Calculated properties

CH3C(CH2)CH3 adsorbed on Ru(10-11) | rev-vdW-DF2 | smallest bond length between C of the adsorbate and Ru of the surface: 2.15 Å | d_C–H of the adsorbed species: 1.15 Å | longest C–C bond in the adsorbed species: 1.51 Å